Simulation summary

OsTa4SiB2 [I4/mcm, no. 140] by PBE → magnetic moment 0.00 μB/atom
InLi2 [Cmcm, no. 63] by r2SCAN → magnetic moment 0.00 μB/atom
LuHS2 [Cmc21, no. 36] by rev-vdW-DF2 → magnetic moment 0.00 μB/atom
NbI4 [Cc, no. 9] by r2SCAN → magnetic moment 0.00 μB/atom
Pb2Rh3Sr2 [R-3m, no. 166] by r2SCAN → magnetic moment 0.00 μB/atom
KBS2 [C2/c] by r2SCAN → magnetic moment 0.00 μB/atom
TlLuSCl2 [Pnma] by r2SCAN+rVV10 → magnetic moment 0.00 μB/atom
Ag6Al2Si2O9 [P1] by r2SCAN → magnetic moment 0.00 μB/atom
Ac2NiMnO6 [R-3] by HSE06 → magnetic moment 0.50 μB/atom
Ga3CuPt [P3m1, no. 156] by r2SCAN+rVV10 → magnetic moment 0.00 μB/atom
BeH4P2O4 [P41212, no. 92] by r2SCAN+rVV10 → magnetic moment 0.00 μB/atom
ScBH [R-3m] by PBE → magnetic moment 0.00 μB/atom
PtZr3 [I-42m, no. 121] by r2SCAN → magnetic moment 0.00 μB/atom
IrCl2F4 [P-1, no. 2] by HSE06 → magnetic moment 0.00 μB/atom
Mo9P [I4/mmm] by PBE → magnetic moment 0.00 μB/atom
TaNiSr2O6 [I4/m, no. 87] by r2SCAN+U (remark: the magnetic order is undecided) → magnetic moment 0.10 μB/atom
CoF4 [P21/c, no. 14] by PBE+U (remark: the magnetic order is undecided) → magnetic moment 0.60 μB/atom
Mo2NbCsS3 [P21/m, no. 11] by r2SCAN+rVV10 → magnetic moment 0.00 μB/atom
elpasolite AlNaK2F6 by r2SCAN+rVV10 → magnetic moment 0.00 μB/atom
ordered Ta1.5Nb1.5Au [R32, no. 155] by r2SCAN (remark: the magnetic order is undecided) → magnetic moment 0.17 μB/atom
PdHoSb [F-43m, no. 216] by r2SCAN (remark: 4f moments left out) → magnetic moment 0.00 μB/atom
CoCs4Se2I2 [Immm, no. 71] by r2SCAN+rVV10 → magnetic moment 0.00 μB/atom
EuBO3 [R-3c, no. 167] by r2SCAN → magnetic moment 1.20 μB/atom
LiOH·3H2O [P21/m, no. 11] by r2SCAN+D4 → magnetic moment 0.00 μB/atom